Calculated properties

Th₄PtTe₄ (P4/mcc) | r2SCAN | volume 33 Å³/atom
GaNa₃S₃ (P2₁/c) | r2SCAN | volume 22 Å³/atom
BiTi₂Zr (Cmcm) | r2SCAN | volume 20 Å³/atom
Ga₂Sr₂O₅ (Ima2) | r2SCAN+rVV10 | volume 13 Å³/atom